Computed values

Calculations on the surface reaction RuO(C₆H₆)_ads → RuO_ads + C₆H₆_ads over Ru(101̄5) with r²SCAN+rVV10//rev-vdW-DF2 (remark: this method puts whole depositions too far uphill; a bond is so stretched that an adsorbate may be little more than its pieces) yield a reaction energy at infinite separation of the adsorbed species of -0.38 eV.